First-principles data

Formula & Symmetry & Case & Functional & Remark & Result \\
\hline
Cd2ZnSeTe2 & Imm2 & - & optB88-vdW & - & calculated band gap Eg 0.38 eV \\
Cu3AsSe2S2 & No. 35 & - & HSE12 & - & volume per atom 19.9 Å^3/atom \\
ordered Sn0.75Si0.25 & No. 115 & - & r²SCAN & - & density 5.130 g/cm3; average distance from each atom to its closest neighbor 2.687 Å; avg. distance from Si to its 4 NNs 2.650 Å; avg. distance from Sn to its 4 NNs 2.751 Å \\
Rb2ZnO2 & I4/mmm & - & PBEsol & - & average electron effective mass 0.53 mₑ \\
HfTi2S2Se4 & P3m1 & on the lattice of HfSn2S2Se4 & r²SCAN+rVV10 & - & calculated minimum vertical band gap 0.264 eV \\
ZrVC2 & No. 194 & - & HSE06 & - & electronic density of states near the Fermi level (within about 0.2 eV) 0.367 states/eV per atom \\
Ba10CaLa & No. 139 & -1% biaxial strain in the (100) plane & r²SCAN & - & volume per atom 58.9 Å^3/atom \\
Fr2RhF5 & No. 123 & -3% biaxial strain in the (001) plane, other dimensions held & LDA & - & electronic density of states near the Fermi level (within about 0.2 eV) 0.806 states/eV per atom; spin polarisation near the Fermi level -34.62 %; maximum spin magnetic moment on a single atom 0.226 Bohr magnetons \\
Ta2NbCN2 & No. 6 & +1.5% shear strain between [100] and [010] & r²SCAN & - & average distance from each atom to its closest neighbor 2.084 Å; minimum first-shell coordination distance d_min of Ta 2.030 Å; first-shell Ta bond distance (max.) 2.189 Å \\
Ruddlesden-Popper Ba2ZrO4 & No. 139 & +2% uniaxial strain along [100], other dimensions held & PBEsol & - & elastic strain energy 4.172 meV/atom; σ (uniaxial, tension positive) 4.223 GPa \\
LaPbSbO6 & P312 & - & PBEsol & - & average electron effective mass 0.49 mₑ \\
BaCuPF & No. 129 & - & r²SCAN & - & enthalpy of formation -1.96 eV atom⁻¹ \\
Nb2C & No. 164 & - & HSE06 & - & electronic density of states near the Fermi level (within about 0.2 eV) 0.233 states/eV per atom; average band velocity magnitude at EF 4.310 10⁵ m/s \\
Sc2CS & No. 160 & - & r²SCAN & doubtful & directionally averaged hole effective mass (harmonic mean) 0.583 mₑ \\
Ca2Co2AgAuGe4 & No. 21 & - & PBEsol+SOC & not the ground state & calculated band gap Eg 0.00 eV \\
Ti2ZrVGe2 & No. 115 & - & r²SCAN & - & enthalpy of formation -0.52 eV atom⁻¹ \\